* tetragonal CaMgSb [I4/mmm]: TM atomic volume 26.0 Å3/atom
* trigonal Zr3SSeTe4 [P3m1], biaxial ε∥ = +1%, (0001) plane: rVV10 atomic volume 29.5 Å3/atom
* tetragonal Sc2SbTe [P4/mmm]: GGA-PBEsol atomic volume 24.4 Å3/atom
* Rb2VMnF6 [Fm-3m]: PBEsol+U atomic volume 15.0 Å3/atom
* hexagonal PtZn2Ge [P63/mmc]: r2SCAN meta-GGA atomic volume 15.9 Å3/atom
* hexagonal ScHf2B6 [P6/mmm]: PET-OMat-S (machine-learned potential) atomic volume 10.0 Å3/atom
* tetragonal Fe3Co4Ga [P4/mmm]: GGA-PBEsol atomic volume 11.1 Å3/atom
* rhombohedral Na2LaO6I [R-3], biaxial ε∥ = +1%, (11-20) plane: GGA-PBEsol atomic volume 14.0 Å3/atom
* tetragonal Zr2PdZn3In2 [P-4m2]: MACE-MPA-0 (machine-learned potential) atomic volume 18.1 Å3/atom
* tetragonal Sn4Te5 [I4/m]: r2SCAN meta-GGA atomic volume 33.0 Å3/atom
* RbLiTl2BrCl3 [Pm]: r2SCAN meta-GGA atomic volume 32.7 Å3/atom
* CaLaAuGa [F-43m]: PET-OMat-S (machine-learned potential) atomic volume 25.9 Å3/atom
* tetragonal Ca2Na2SeTeF2 [P4mm]: HSE06 hybrid DFT atomic volume 21.1 Å3/atom
* rhombohedral MgSrNF [R3m]: HSE06 hybrid DFT (remark: doubtful: two programs disagree under PBEsol) atomic volume 18.8 Å3/atom
* cubic ZrPd3B [Pm-3m]: GGA-PBEsol atomic volume 14.7 Å3/atom
* monoclinic CoAsS4 [C2/m]: rVV10 atomic volume 18.6 Å3/atom